Computed values

crystal  space group  case  theory  remark  result
interstitially incorporated H₂ molecule in amorphous indium-zinc oxide (In:Zn molar ratio of 1:2)  -  mean across sites adjacent to voids  HISS + transition-state theory with r2SCAN prefactors  a learned potential made the glass; not checked against measurements  lg of the lowest-barrier H₂ → metal–H + hydroxyl rate in s⁻¹, 0 charge state, 100 °C 6.3; lg of the lowest-barrier H₂ → metal–H + hydroxyl rate in s⁻¹, 0 charge state, 250 °C 7.9; lg of the lowest-barrier H₂ → metal–H + hydroxyl rate in s⁻¹, 0 charge state, 400 °C 8.8
reaction of H₃O⁺(aq) with the SiO₂ model cluster Si(OSiH₃)₂(OCH₃)-OSiH₃ that hydrolyzes the Si–O bond  -  3 extra explicit H2O, [etchant] = 1 M, associative alternative to the lowest pathway found  LC-ωPBE-D3(BJ)/SMD//B3LYP-D4  this method missed its lab check; probably too high, as the hydronium must stay beside the bond  ΔG‡(25 °C, largest rise from reactants or any earlier minimum) 97.7 kJ mol⁻¹
ruthenium (0001) with 100% of its fcc hollows filled by adsorbed H  -  reaction HfCp(NMe2)3 → Hf(NMe2)3* + C5H5* (HfCp(NMe2)3 = (cyclopentadienyl)tris(dimethylamido)hafnium), supercell area 1.01 nm², p_gas = 10 Pa  transition-state theory on optB88-vdW//r2SCAN+rVV10  r2SCAN+rVV10 missed its lab check on sticking probabilities; a lower, reacted state exists; another reaction may be faster; crowded by its periodic images; the product can fall back, so it assumes a further step that takes 1 s; with estimated vibrations  log10 of the net turnover frequency in s⁻¹ at 150 °C, neglecting competing reactions -13.6; log10 of the net turnover frequency in s⁻¹ at 250 °C, neglecting competing reactions -14.0; log10 of the net turnover frequency in s⁻¹ at 350 °C, neglecting competing reactions -14.2; log10 of the net turnover frequency in s⁻¹ at 450 °C, neglecting competing reactions -14.4
the second intermediate in the aqueous cleavage of the Si-O bond of SiF3-OSi(CH3)3 (a cluster model of a silylated oxide or low-k film) by HF  -  3 further explicit waters, etchant at 1 mol/L, associative path; at this point: adduct  ωB97M-V/SMD//B3LYP-D4  -  Wiberg index of the scissile Si–O bond to the leaving group 0.41; q_IAO(central Si) 2.00 e; IAO-derived partial atomic charge on the O being displaced -0.81 e
single interstitial In atom in a-Ta₅₀Si₂₀N₃₀  -  geometry-optimized from the largest cavities, site average  DFT (r2SCAN)  not checked against measurements; a learned potential made the glass; the glass settled further at some sites  incorporation energy with respect to bulk In 1.64 eV
the aqueous cleavage of the Si-O bond of Si(OSiH3)F2-OSiH3 (a cluster model of SiO2) by HF  -  6 further explicit waters, etchant at 1 mol/L, an alternative to the lowest path found, associative path  r2SCAN-D4/SMD//B3LYP-D4  this method missed its lab check  ΔG‡(25 °C, largest rise from reactants or any earlier minimum) 46.6 kJ mol⁻¹
clean Si(100)-p(2×2) with buckled dimers  -  O atom (bonded to C; 4.1 Å above the adsorbate-free surface's top heavy atom) of intact adsorbed W(CO)6, adsorbate coverage of 0.85 per nm²  PBEsol ΔSCF on r2SCAN+rVV10 geometries  its lab check passed, but had no case like this; at best metastable, as a reacted form is lower; less sure, as electrons probably drifted into a level that the hole pulls down  binding energy Eb of the oxygen 1s level with respect to the vacuum level of the surface without adsorbates (calibrated to one measured line) 538.75 eV
amorphous SiOₓ with x = 1.5 (modelled as Si44O66)  -  reaction Si-Si + H2O → Si-OH + H-Si of one molecule with one Si-Si bond, at the bond with the lowest transition state found  r2SCAN on r2SCAN+rVV10 geometries  barely checked against measurements; the glass is a bond-switching model; probably about 0.2 eV too low, to judge by coupled cluster on molecules  activation energy Ea from the lowest-energy pre-reaction state at the bond 1.35 eV
Co-doped orthorhombic Pbcn HfO₂ with 6.25% of cation sites doped and charge-compensating O vacancies on 3.12% of O sites  -  zero stress, one Hf₃₀Co₂O₆₂ special quasirandom structure (SQS)  r2SCAN+rVV10  -  Bader charge of Co (average) 1.36 e; Bader charge of Hf (average) 2.73 e; Bader charge of O (average) -1.36 e
TiAl  P4/mmm, tetragonal  phosphorus trapped by the aluminum vacancy, 8 Ti and 4 Al around the P atom, energy to form the vacancy counted, P2 gas as the P source, removed Al placed in a pure Al reservoir  r2SCAN+rVV10 on rescaled r2SCAN geometries  not checked against measurements; run without spin, though r2SCAN would give the crystal moments  heat of solution without zero-point correction -1.68 eV; solution energy E_sol with r²SCAN ZPE -1.67 eV
LaPtSi2  Cmcm  r2SCAN structure, axes c < a < b  r2SCAN with spin–orbit coupling + Boltzmann transport with a constant relaxation time  the same calculation in r2SCAN missed its lab check on Hall coefficients for a constant mean free path; so anisotropic that a polycrystal's value can lie far from the mean  ordinary low-field Hall coefficient RH for B ∥ a at 295 K (negative for electrons) 2.39 ×10⁻¹⁰ m³/C; ordinary Hall coefficient R0 at 295 K in a weak field parallel to b (negative for electron-like carriers) -0.007 ×10⁻¹⁰ m³/C; ordinary weak-field Hall coefficient at 295 K with the field along the c axis (negative for electron-like carriers) 2.90 ×10⁻¹⁰ m³/C; direction-averaged ordinary low-field Hall coefficient RH at 295 K (negative for electrons) 1.76 ×10⁻¹⁰ m³/C
a free-standing (001) film of 6 cation layers cut from polar orthorhombic (Pca21) Hf0.5Zr0.5O2  -  polar axis c, Hf and Zr in alternate planes, with 2 × (OH⁻ added on the positive face and H⁺ added on the negative face) per 26 Å² cell, faces named by its polarization as cut  one-shot HSE06 on r2SCAN+rVV10 orbitals and geometries  not checked against measurements; the film left that phase as it relaxed, and what it became depends on the search; rough, as the bare film leaves this phase  formation energy per pair of surface charges from the clean film and H₂O (negative when energetically favoured) -1.986 eV
single Fe adatom on 1L-WSe₂  -  unreacted with the surface  r2SCAN+rVV10  this method missed its lab check  energy released on adsorbing a free atom from vacuum (positive if exothermic) 1.28 eV
Gd_Hf at the 180° domain wall on (010) in polar orthorhombic Hf₀.₅Zr₀.₅O₂ (space group Pca2_1)  -  wall propagation by O passage through the cation plane, tetragonal mode flipped with zero polar-layer shift (local Pbca stacking), (001)-layered cations, defect charge -1, located at (0, 0, 0) of the nonpolar prototype cell, areal defect density 1/(53 Å²)  HSE06 on r2SCAN+rVV10 geometries  not checked against measurements; uncorrected for its images' field, which can attract the wall  energy barrier for the DW to step through the point defect, easy direction of motion 0.947 eV; barrier to the wall stepping through the defect in the less favourable direction 0.986 eV; ΔE_barrier for the DW to pass the defect, overall, easier direction 0.947 eV; maximum cumulative energy rise as the domain wall passes the defect, harder direction 0.986 eV
H-terminated Ge(100)-(2×1) (one H per dimer atom)  -  band of the bend of GeH bonded to three Ge (2 modes per cell) at the reacting site before the step Ge-H* + HfCl4 → Ge-Cl* + HfHCl3, 1.3 nm² supercell  r2SCAN+rVV10  -  lowest harmonic normal-mode frequency within the band 552 cm-1; harmonic wavenumber of the highest mode in the band 557 cm-1
amorphous SiO2 with 4.1 OH per nm²  -  reaction [C2H3O2]* + CoCp2 → C5H5* + [C2H3O2]Co(C5H5) (CoCp2 = bis(cyclopentadienyl)cobalt) at a full inhibitor layer of acetic acid (bound by AcOH + OH* → C2H3O2* + H2O; 3.4 per nm²), less one molecule per cell,, 1.45 nm² cell, gas at 10 Pa  transition-state theory on HSE06-D3(BJ)//r2SCAN+rVV10  not checked against measurements; a higher saddle may lie on the way; from a constrained structure, not a true saddle; one patch of a glass that a learned potential made; the slab has a lower form; with estimated vibrations  log10(k/s⁻¹) from the adsorbed state at 250 °C -11.2
gaseous Mo(vinyl)F5  -  name: pentafluoro(vinyl)molybdenum  ωB97X-D3(BJ)  -  zero-point energy 1.510 eV
gaseous Ta(O)Me  -  name: methyloxotantalum  ωB97X-D3(BJ)  -  interatomic distance d(Ta-O) 1.696 Å; interatomic distance d(Ta-C) 2.122 Å; carbon–tantalum–oxygen angle 107 deg
orthorhombic Hf0.5Zr0.5O2(100) on amorphous Al2O3  -  Zr atom (bonded to 7 O at 2.06 to 2.34 Å; 4.1 Å into the orthorhombic Hf0.5Zr0.5O2 from the interface) in a stack  hybrid DFT (HSE06)  one small model of the interface; the alloy is an ordered stand-in  q_Zr (IAO, ground state) 1.62 e
clean Pt(111)  -  reaction MoCp2H2 → MoH2(C5H5)* + C5H5* (MoCp2H2 = bis(cyclopentadienyl)dihydridomolybdenum), 1.07 nm² surface unit cell  r2SCAN+rVV10  not checked against measurements; its electronic state is in doubt; the path was followed in a higher electronic state  energy change of reaction from isolated reactants to adsorbed products -4.01 eV
pristine surface of amorphous InGaZnO₄  -  surface Ga atom (bonded to 3 O, and to F of the adsorbate; 1.6 Å below the adsorbate-free surface's top heavy atom) beside reacted F2 (split into F (on Ga and Zn) and F (on Zn)), adsorbate coverage of 0.86 per nm²  PBEsol ΔSCF on r2SCAN+rVV10 geometries  its lab check passed, but had no case like this; one small patch, and a learned potential made the glass; its calibration, in a metal, may not carry over; other products may be lower  binding energy Eb of the gallium 2p3/2 level with respect to the vacuum level of the surface without adsorbates (calibrated to one measured line) 1122.81 eV
reaction Al(N(CH3)2)(CH3)2* → Al(N(CH3)2)(CH3)* + CH3* on Mo(111)  -  -  harmonic transition-state theory on rev-vdW-DF2  this method missed its lab check on barriers; the saddle has no imaginary mode on a rigid slab  log10 of the forward rate constant in s⁻¹ at 200 °C 7.8; log10 of the forward rate constant in s⁻¹ at 300 °C 8.6; log10 of the forward rate constant in s⁻¹ at 400 °C 9.2; log10 of the backward rate constant in site⁻¹ s⁻¹ at 300 °C and unit coverages 8.6; log10 γ at 300 °C, γ = reaction probability per gas-surface collision 0.0
one Sn atom on a free-standing graphene membrane with a H-terminated nanopore made by removing one six-membered ring, with 6 rim atoms bearing one H each  -  -  r2SCAN+rVV10  this method missed its lab check  binding energy at the most stable site, relative to the free atom (positive = bound) 1.29 eV; transition-state energy relative to the isolated atom, for passage through the sheet 0.44 eV; E_f at the lowest-energy site (μ_Sn = bulk Sn) 2.10 eV; ΔETS for passing through the sheet (ref. bulk Sn) 3.83 eV; energy at the most stable site relative to an adatom on the pristine sheet -0.83 eV; ΔETS for passing through the sheet (ref. adatom on pristine sheet) 0.90 eV
cubic Y₂O₃  -  point defect Si_O  hybrid DFT (HSE06)  the host's gap may be too narrow  transition level ε(3+/4+) measured from the VBM 3.32 eV; transition level ε(3+/4+) measured down from the CBM 2.33 eV; transition level ε(2-/0) measured from the VBM 4.85 eV; transition level ε(2-/0) measured down from the CBM 0.80 eV
tetragonal P42/nmc Hf₀.₅Zr₀.₅O₂ with Ba substituting 3.12% of the cation sites and charge-compensating vacancies on 1.56% of the O sites  -  coherent with the (001) plane of the polar phase at -3% biaxial strain, in its own most stable orientation, one SQS supercell (Zr₁₆Hf₁₅BaO₆₃)  DFT (r2SCAN)  not checked against measurements; the tetragonal cell is distorted, and is tetragonal only on average  smallest of the three pseudocubic lattice parameters 4.903 Å; intermediate pseudo-cubic cell parameter 5.130 Å; maximum pseudocubic lattice parameter 5.305 Å
Pd₂Si  P6̄2m, hexagonal  point defect v_Pd  DFT (PBEsol)  the same calculation in r2SCAN missed its lab check on diffusion in compounds; the crystal distorts easily, so it may depend on the cell  in-plane migration energy Em (⊥ c) 1.13 eV; Q⊥c (formation plus migration), stoichiometric crystal at 300 °C 2.24 eV; Em along c 0.88 eV; activation energy for diffusion along c (formation + migration), stoichiometric crystal at 300 °C 1.99 eV
the reaction CH2NH2* → CH2NH* + H* on Si-terminated tetragonal WSi2(112)  -  -  rev-vdW-DF2  this method missed its lab check  barrier height from the adsorbed reactant to the transition state 1.03 eV
beta-Si3N4  P63/m  Pt on Si's site, charge +1, spin 1/2, about Cs symmetry, nucleus: Si with 4 N at 1.72 to 1.73 Å, 3.15 Å from the atom with the most spin, mean of 2 alike  hybrid DFT (HSE06)  -  local spin population from Voronoi analysis 0.007 electrons; s-projected spin magnetization within the atom's PAW sphere 0.001 electrons; net p-electron spin within the atom's projector augmented-wave sphere 0.002 electrons; integrated d spin density inside the atomic PAW sphere 0.004 electrons
germanium dangling bond with two Ge neighbors and one O neighbor, near the interface between Ge(001) and Al₂O₃  -  0.9 Å into the Ge from interface 1, the upper (001) face of Ge against Al2O3, total charge 0, reaction: Ge• + H2 → Ge-H + H  RPBE  one path at one site in one model; the released atom ends up bonded, not free; not checked against measurements  barrier for the forward reaction 0.63 eV
gaseous W(O)Me⁺  -  triplet, cation of: methyloxotungsten  ωB97X-D3(BJ)  -  Hirshfeld partial charge on tungsten 1.07 e; Hirshfeld partial charge on oxygen -0.16 e; Hirshfeld fragment charge of the CH3 ligand 0.09 e; Hirshfeld spin population ρ_spin(W) 2.00; Hirshfeld spin population ρ_spin(O) -0.06; Hirshfeld spin population on the methyl ligand 0.06
wurtzite Al0.67Sc0.33N with Lu on 16.7% of the cation sites  -  stress-free, one quasi-random Al24Sc16Lu8N48 cell, uniform polarization reversal through the layered hexagonal structure  DFT (PBEsol)  the same calculation in r2SCAN+rVV10 missed its lab check; real films switch at far lower fields  intrinsic Ec from the steepest slope of the path (forward) 5.7 MV/cm; intrinsic coercive field from the maximum slope of the switching path, backward 5.9 MV/cm
cyclo[CH(SiCl)CHCHCHCH] adsorbed on Sc/Si-terminated ScSi(010) (axes c < a < b)  -  -  rev-vdW-DF2  the program warned about an electronic state; some starts fell apart, so it may be short-lived  Si–C bond length in the adsorbate 1.94 Å; longest intra-adsorbate C-C bond length 1.56 Å; C–H bond length in the adsorbate 1.16 Å